Computed values

[DFT (r2SCAN)] Hf5TaCo6 (Immm): nearest neighbours (Ta–Co) = 2.68 Å, nearest neighbours (Hf–Co) = 2.70 Å
[DFT (r2SCAN)] BaRh12P6 (R-3m): nearest neighbours (Rh–P) = 2.29 Å, nearest neighbours (Ba–Rh) = 3.57 Å
[DFT (r2SCAN)] TiPtP (P-62m): nearest neighbours (Pt–P) = 2.32 Å, nearest neighbours (Ti–P) = 2.50 Å
[r2SCAN+U] BaPuCl4 (C2/c): nearest neighbours (Pu–Cl) = 2.95 Å, nearest neighbours (Ba–Cl) = 3.16 Å
[DFT (r2SCAN)] BaPd4O8 (R-3m): nearest neighbours (Pd–O) = 2.02 Å, nearest neighbours (Ba–O) = 2.71 Å
[DFT (r2SCAN)] Li4Gd3Pb4 (Immm): nearest neighbours (Li–Li) = 2.76 Å, nearest neighbours (Li–Pb) = 2.77 Å, nearest neighbours (Gd–Pb) = 3.17 Å, nearest neighbours (Li–Gd) = 3.32 Å
[r2SCAN+rVV10] C28H28CoN2O6 (P-1): nearest neighbours (H–C) = 1.08 Å, nearest neighbours (C–O) = 1.25 Å, nearest neighbours (N–C) = 1.33 Å, nearest neighbours (C–C) = 1.36 Å, nearest neighbours (Co–O) = 1.97 Å
[r2SCAN+U] MgNiP4O12 (C2/c): nearest neighbours (P–O) = 1.47 Å, nearest neighbours (Mg–O) = 1.99 Å, nearest neighbours (Ni–O) = 2.01 Å